Simulation summary

- gallium(III) arsenide, As<sub>Ga</sub>–O<sub>As</sub> complex, charge 0, spin 1/2, about C3v symmetry, nucleus: Ga with 4 As at 2.45 to 2.49 Å, 6.82 Å from the atom with the most spin, mean of 6 alike: HSE (remark: this charge is never the stable one; the cell is far too small for this state; the isotropic part lacks core polarization) smallest-magnitude principal value of the ⁶⁹Ga hyperfine tensor 116 MHz, intermediate-magnitude principal value of the ⁶⁹Ga hyperfine tensor 117 MHz, ⁶⁹Ga principal hyperfine coupling constant (largest in magnitude) 122 MHz
- gallium(III) nitride, B<sub>Ga</sub>–P<sub>N</sub> complex, charge +1, spin 1/2, about Cs symmetry, nucleus: Ga with 3 N at 1.92 to 1.93 Å and 1 P at 2.26 Å, 2.26 Å from the atom with the most spin: HSE (remark: this charge is never the stable one; the isotropic part lacks core polarization) smallest-magnitude principal value of the ⁶⁹Ga hyperfine tensor -34.4 MHz, intermediate-magnitude principal value of the ⁶⁹Ga hyperfine tensor -44.4 MHz, ⁶⁹Ga principal hyperfine coupling constant (largest in magnitude) -45.1 MHz
- beta-gallium(III) oxide, Li<sub>Ga</sub>–S<sub>O</sub> complex, charge -1, spin 1/2, on the Ga site with 4 O at a mean 1.84 Å and the O site with 3 Ga at a mean 1.91 Å, about Cs symmetry, nucleus: Ga with 4 O at 1.83 to 1.87 Å, 3.29 Å from the atom with the most spin, mean of 2 alike: HSE (remark: this charge is never the stable one; the isotropic part lacks core polarization) smallest-magnitude principal value of the ⁶⁹Ga hyperfine tensor -11.1 MHz, intermediate-magnitude principal value of the ⁶⁹Ga hyperfine tensor -11.9 MHz, ⁶⁹Ga principal hyperfine coupling constant (largest in magnitude) -12.2 MHz
- zinc-blende GaP (F-43m), Au on Ga's site, charge +1, spin 3/2, about Td symmetry, nucleus: Ga with 4 P at 2.36 Å, 7.7 Å from the atom with the most spin, mean of 12 alike: HSE (remark: the ground state is unsure; the isotropic part lacks core polarization) smallest-magnitude principal value of the ⁶⁹Ga hyperfine tensor 0.04 MHz, intermediate-magnitude principal value of the ⁶⁹Ga hyperfine tensor 0.05 MHz, ⁶⁹Ga principal hyperfine coupling constant (largest in magnitude) 1.94 MHz